Simulation summary

| Compound | Space group | Method | Volume-specific absorption cross-section σ_abs/V of a small sphere in H₂O (400–700 nm) [μm²/μm³] | Volume-specific absorption cross-section σ_abs/V of a small sphere in H₂O (700–1350 nm) [μm²/μm³] |
|---|---|---|---|---|
| intermetallic YPd3Cu2 | P6/mmm | r2SCAN | 16 | 4.4 |
| intermetallic PtInGa2 | Cmcm | r2SCAN | 10 | 3.4 |
| Y6Pd5Sn | Cmmm | r2SCAN | 27 | 7.8 |
| intermetallic LaIr3Ga2 | P6/mmm | r2SCAN | 20 | 4.1 |
| ScPdAuZn | F-43m | r2SCAN | 31 | 2.2 |
| yttrium magnesium silicide YMgSi2 | Pnma | r2SCAN | 12 | 5.2 |
| intermetallic SrSc2Pt2 | I4/mmm | r2SCAN | 23 | 7.4 |
| AsCrLiO | Pmma | r2SCAN | 8.6 | 4.6 |
| intermetallic Ba2LaMg | P4mm | r2SCAN | 35 | 6.6 |
| intermetallic Au2In2Bi | Cmc2_1 | r2SCAN | 9.5 | 2.1 |
| intermetallic AgZn14Ga | Amm2 | r2SCAN | 5.2 | 2.9 |
| intermetallic TaPt14Cu | P4/mmm | r2SCAN | 11 | 3.0 |
| intermetallic Zr4Ga5Al | P4/m | r2SCAN | 13 | 5.2 |
| Th2CH2 | P-3m1 | r2SCAN | 22 | 8.5 |
| calcium magnesium silicide Ca3Mg4Si4 | Immm | r2SCAN | 7.0 | 0.96 |
| intermetallic Nb2W3Mo6 | C2/m | r2SCAN | 10 | 3.8 |
| Au6Ge2Sb | C2/m | r2SCAN | 9.9 | 2.0 |
| niobium vanadium carbide NbV3C2 | Imma | r2SCAN | 13 | 5.0 |
| intermetallic TaVMo2 | Pmma | r2SCAN | 11 | 4.2 |
| Ba2Au6AlSi | Immm | r2SCAN | 25 | 8.1 |
| AsBaPRh2 | Cmcm | r2SCAN | 17 | 9.1 |
| intermetallic ZrIrGa4 | Cmcm | r2SCAN | 11 | 4.2 |
| intermetallic Ca2Au3Zn | Cm | r2SCAN | 23 | 8.1 |
| thulium sulfide Tm15S22 | C2/m | r2SCAN | 1.2 | 1.4 |